ZrO(SO4) in I-4m2; an optimally tuned hybrid with spin-orbit coupling; theoretical electronic band gap 6.21 eV
KZrS2 in P63/mmc; DFT (PBE); magnetic moment per atom 0.16 μB per atom
Sr3GeN in Pnma; a learned potential, harmonic, on a structure that the potential relaxed and DFT didn't; MLIP-predicted lowest ω_opt(Γ) (< 0 if imaginary) 46 cm-1; highest Γ-point phonon frequency without LO-TO splitting (machine-learning potential) 397 cm-1; minimum phonon frequency over cell-doubling q-points with a machine-learned interatomic potential (negative values denote imaginary frequencies) -102 cm-1; most negative phonon frequency (MLIP, 0 if no imaginary modes) -102 cm-1; maximum phonon frequency (machine-learning potential) 410 cm-1
AlVO4 in I-4; the Bethe-Salpeter equation (on r2SCAN's bands); BSE binding energy of the lowest singlet exciton 2.989 eV; energy of the first bright exciton relative to the lowest singlet exciton 334 meV; energy spacing from the lowest singlet exciton (S1) to the first nondark one 334 meV; ΔEST 355.4 meV
CuSCN in P63mc; DD-r2SCANH with spin-orbit coupling; difference between the lowest direct and fundamental band gaps (E_dir − Eg) in DD-r2SCANH 0.49 eV
Pd2SBr2 in I41/amd; r2SCAN meta-GGA; DOS effective mass md* for holes 2.393 m₀; energy separation to the next band at the valence band maximum 0.00 eV
AlAsCl6 in P-3; an optimally tuned hybrid with spin-orbit coupling; theoretical electronic band gap 6.53 eV
KNb4O6 in P4/mmm; r2SCAN meta-GGA; magnetic moment per atom 0.00 μB per atom
Y3Th2CoC2 in Pmmm; r2SCAN meta-GGA; ΔEf -0.20 eV per atom
CdI in P-3m1; optB86b-vdW; ΔEf -0.38 eV per atom
Cs3AsO4 in I-42m, gap: HSE06, wavelength: 589, thickness: 500; an independent-particle absorption spectrum (r2SCAN, shifted to HSE06's gap); Abbe value 46.5
CsSmSe2 in R-3m; r2SCAN+rVV10 (remark: 4f moments left out); magnetic moment per atom 0.00 μB per atom